Calculated properties

Q: What does HSE06 on r2SCAN geometries give for a Zn atom (bonded to 5 O; 3.37 Å from the defect) at an O vacancy holding two H (charge +2; as one H on metal and a hydroxyl; the missing O was bonded to 4 In; nearest metals In at 2.1 Å, In at 2.3 Å, In at 2.5 Å, In at 2.6 Å and Ga at 3.3 Å) in a-InGaZnO (In:Ga:Zn = 4:1:1) (remark: such values missed their lab check; a learned potential made the glass)?
A: The quadrupole coupling C_Q of ⁶⁷Zn is -13.9 MHz.

Q: What does r2SCAN+rVV10 give for N2O adsorbed on a free monolayer of WSe2 (coverage 0.66 per nm², intact)?
A: The shortest nonbonded distance from adsorbate N to surface Se is 3.55 Å, the largest change in N-O bond length on adsorption is 0.001 Å and the largest change in N-N bond length on adsorption is 0.000 Å.

Q: What does DFT (PBEsol) give for the band of the antisymmetric stretch of H bonded to Si and Sn (one mode per cell) at the reacting site after the step SnH4(g) → SnH3* + H* (at neighbouring atoms of two dimers in one row (bare Si and bare Ge)) on pristine Si(001)(2×1) (2.4 nm² cell) (remark: the product may have lower forms)?
A: The harmonic wavenumber is 1321 cm-1.

Q: What does rev-vdW-DF2 give for MoF<sub>6</sub>* + Al* → MoF<sub>5</sub>* + AlF* over Mo(321) at an Al precoverage of 5.4 per nm² (1.11 nm² cell) (remark: further bonds break past the saddle)?
A: The Mo-F distance in the transition state (breaking bond) is 2.07 Å, the F-Al distance in the transition state (forming bond) is 2.50 Å, the magnitude of the transition state's imaginary frequency (rigid slab) is 140 cm-1, the net Bader charge on the adsorbate in the transition state is -1.89 e and the zero-point correction to the forward barrier is -0.02 eV.

Q: What does DFT (r2SCAN) give for Ti migration by the interstitial mechanism in V2AlC (P63/mmc)?
A: The magnetic moment of Ti (at the transition state) is 0.38 μB, the relaxation volume (at the transition state) is 19.7 Å³, the shortest Ti-Al distance (at the transition state) is 2.37 Å and the shortest Ti-V distance (at the transition state) is 2.46 Å.

Task: estimate the hybrid DFT (HSE06) result for an N vacancy with added F near the interface of Si3N4 on the polar faces of GaN (6.0 Å into the GaN from interface 2, the N face, (000-1), of GaN against Si3N4) (remark: one site in one model; not checked against measurements).
Answer: binding energy (positive if bound) relative to interstitial F 4.9 Å into the GaN (Fermi level at the VBM of GaN) 4.97 eV, binding energy (positive if bound) relative to interstitial F 4.9 Å into the GaN (Fermi level at mid-gap of GaN) 4.62 eV and binding energy (positive if bound) relative to interstitial F 4.9 Å into the GaN (Fermi level at the CBM of GaN) 2.48 eV

Task: estimate the ωB97M-V//ωB97X-D3(BJ) result for gaseous Co(acac)(C2H4) (name: (acetylacetonato)(ethylene)cobalt).
Answer: change in the cation's energy on relaxing from the neutral's geometry -0.74 eV

Q: What does DFT (r2SCAN) give for B interface diffusion at the W(110) ∥ TiN(111) CSL interface (N termination) (matched at 14:13 surface cells, rotated by 0.8°, TiN strained by 0.8% and -2.2%) (remark: this method missed its lab check; an idealized interface)?
A: The segregation energy from its most stable site in bulk W (negative if bound) is -2.08 eV.

Q: What does r2SCAN ΔSCF give for a Ga atom (neighbours O at 1.84, 1.90 and 1.94 Å; H at 1.56 Å; nearest metal Ga at 2.98 Å; 1.56 Å from the defect) at an O vacancy holding one H (charge +1; as H on metal; the missing O was bonded to 3 Ga; nearest metals Ga at 1.6 Å, Ga at 2.7 Å, Ga at 3.2 Å, Ga at 3.4 Å and Zn at 3.4 Å) in amorphous Ga-Zn oxide (Ga:Zn = 2:1) (remark: not checked against measurements; a learned potential made the glass; without the cell's charged background, about 0.2 eV higher per unit of positive charge)?
A: The core-level Ga 2p binding-energy shift (relative to its element's mean in the defect-free film) is -0.06 eV.

Task: estimate the DFT (PBEsol) result for a single Na adatom on graphene (remark: the same calculation in r2SCAN+rVV10 missed its lab check on barriers).
Answer: hopping diffusion barrier in the easiest direction 0.102 eV

Q: What does hybrid DFT (HSE06) give for an aluminum–fluorine defect pair (Al<sub>Ge</sub>–F<sub>i</sub>) in diamond-cubic Ge (in its lowest form at each charge) (remark: a charge isn't stable at this strain)?
A: The transition level above the valence band top at +2% biaxial strain in the (001) plane in the most favourable orientation (0/-2) is 0.460 eV.

Q: What does DD-PBE0 give for self-trapped holes (a peroxide at charge +2) in amorphous Ga-Zn oxide (Ga:Zn = 1:5) (on atoms within a few Å of an O site at the top of the valence band, originally bonded to Ga at 1.89 Å, Zn at 2.02 Å, Zn at 2.08 Å, Zn at 2.16 Å, Fermi level at the conduction band minimum, against the perfect film) (remark: a learned potential made the glass; not checked against measurements, and a related check on crystals missed; one site in one model)?
A: The formation energy (charge +2) is 3.88 eV.

Task: estimate the DFT (r2SCAN) result for wurtzite AlN with 4.17% Zn and 4.17% Sn on the cation sublattice (stress-free, one quasi-random Al44Zn2Sn2N48 cell, uniform polarization reversal through the layered hexagonal structure) (remark: the same calculation in r2SCAN+rVV10 missed its lab check; real films switch at far lower fields).
Answer: intrinsic coercive field from the path's steepest slope (forward) 32.3 MV/cm and intrinsic coercive field from the path's steepest slope (backward) 32.6 MV/cm

Task: estimate the TASK on r2SCAN geometries result for AlP (space group F-43m) doped with 3.8×10²⁰ cm⁻³ Ge occupying 1.56% of the P sublattice (periodic array of neutral dopants, at the undoped r2SCAN lattice, site symmetry 3m, no spin-orbit coupling) (remark: not checked against measurements; another form is close in energy, and other methods may prefer it; the valence band edge is ill-defined).
Answer: calculated mean energy of the lowest minority-spin Ge p level in the gap (above the valence band edge) 0.17 eV, calculated bottom of the lowest minority-spin Ge p level in the gap (above the valence band edge) 0.07 eV, calculated top of the lowest minority-spin Ge p level in the gap (above the valence band edge) 0.33 eV, filling of the lowest minority-spin Ge p level in the gap 100 % and share on Ge of the lowest minority-spin Ge p level in the gap 31 %

Q: What does HSE06 on r2SCAN geometries give for a Zn atom (bonded to 4 O; 3.92 Å from the defect) at interstitial H (charge +1; as a hydroxyl; nearest metals Zn at 2.4 Å, Zn at 2.5 Å, Zn at 2.6 Å, In at 2.7 Å and Zn at 3.0 Å) in amorphous In-Zn oxide (In:Zn = 1:2) (remark: such values missed their lab check; a learned potential made the glass)?
A: The quadrupole coupling C_Q of ⁶⁷Zn is -18.4 MHz.

Q: What does RPBE on r2SCAN geometries give for vacancy-mediated migration of bismuth in TaN (#187) (on Ta's site, paired with a vacancy of Ta) (remark: not checked against measurements; a structure wasn't relaxed in its final electronic state; activation energies built on it missed their lab check)?
A: The migration barrier (within the (001) plane) is 3.72 eV, the upper bound on the migration barrier (in all three dimensions) is 4.05 eV and the top of the highest hop in which the guest moves (above the lowest guest-vacancy pair) is 1.82 eV.

Task: estimate the ωB97M-V/SMD//B3LYP-D4 result for In-P bond oxidation in an aqueous medium with H<sub>2</sub>O<sub>2</sub> as the oxidizing agent (InP represented by an In(OH)<sub>2</sub>(H<sub>2</sub>O)-PH<sub>2</sub> cluster) (3 further explicit waters, etchant at 1 mol/L, multistep oxidation) (remark: this method missed its lab check; the change with temperature is unreliable; B3LYP-D4 and ωB97M-V disagree, so the saddle may be misplaced; probably too high, as this functional overestimates saddles with a long O-O bond; the metal has fewer neighbors than in many solids, so may react far more easily than its film; the metal may hold too few waters; ωB97M-V's barriers on metals are below measured ones).
Answer: log10 of the Eyring rate per bond in s⁻¹ (80 °C, 1 mol/L of etchant) -5.3

Q: What does PW6B95-D3(BJ)//ωB97X-D3(BJ) give for the product complex of the gas-phase abstraction Rh(MeCp)(chd) + F → Rh(cyclo[CH2CHCHCHCHCH])(MeCp) + HF (doublet; chd: 1,3-cyclohexadiene) (remark: not checked against measurements)?
A: The enthalpy at 298 K relative to the separated reactants is -255.0 kJ/mol.

Q: What does a collision-limit estimate on CCSD(T)//PBE0-D3(BJ) give for the gas-phase reaction VO(OiPr)3 → VO(OiPr)2 + OiPr (remark: not checked against measurements)?
A: The log10 of an upper bound on the high-pressure rate constant in s⁻¹ (200 °C) is -20.7, the log10 of an upper bound on the high-pressure rate constant in s⁻¹ (300 °C) is -13.3 and the log10 of an upper bound on the high-pressure rate constant in s⁻¹ (400 °C) is -8.1.

Task: estimate the RPBE//r2SCAN+rVV10 result for the removal of one surface atom as Nb(g) on initially bare Nb(110), after adsorbing 4.3 H per nm² (0.92 nm² cell) (remark: not checked against measurements; an upper bound).
Answer: removal energy (at the easiest site found, with any ligands taken from the surface) 7.59 eV

Task: estimate the DD-PBE0 on HSE06 geometries result for a tantalum interstitial defect in 4H-SiC (4H polytype, charge +2, spin 1/2, about Cs symmetry, nucleus: Si with 4 C at 1.84 to 2.01 Å and 1 Ta at 2.51 Å, 2.51 Å from the atom with the most spin, mean of 2 alike) (remark: the isotropic part lacks core polarization).
Answer: isotropic ²⁹Si hyperfine coupling a 13.3 MHz and axial ²⁹Si hyperfine coupling b (A∥ = a + 2b) -1.41 MHz

Task: estimate the DFT (r2SCAN) result for an O atom (bonded to 1 In and 2 Ga; 3.95 Å from the defect) at interstitial H (charge +1; as a hydroxyl; nearest metals In at 2.5 Å, Ga at 2.5 Å, Ga at 2.7 Å, Ga at 3.1 Å and Ga at 3.1 Å) in amorphous In-Ga oxide (In:Ga = 1:1) (remark: such values missed their lab check; a learned potential made the glass; includes a lasting rearrangement of the glass).
Answer: quadrupole coupling C_Q of ¹⁷O 5.06 MHz and field-gradient asymmetry η 0.35

Task: estimate the LAK on r2SCAN geometries result for an O atom (bonded to 3 In and 1 Zn; 3.19 Å from the defect) at interstitial H (charge -1; as a hydroxyl; nearest metals Zn at 2.5 Å, In at 2.7 Å, In at 2.8 Å, In at 3.0 Å and Zn at 3.1 Å) in a-InGaZnO (In:Ga:Zn = 2:1:2) (remark: such values missed their lab check; a learned potential made the glass; metals trap two of the electrons, and in HSE06 such forms are almost never as stable as charge +1; includes a lasting rearrangement of the glass; the sign means little, as η is near 1).
Answer: quadrupole coupling C_Q of ¹⁷O -3.54 MHz

Task: estimate the ωB97M-V//ωB97X-D3(BJ) result for the gas-phase ion-pair formation e⁻ + CrO2H(NMe2) → CrO2H⁻ + NMe2⁺ (rearranged) + e⁻ (remark: not checked against measurements; unsure, as CCSD(T) disagrees; the double hybrid and the other functionals disagree).
Answer: thermochemical threshold energy at 0 K 5.63 eV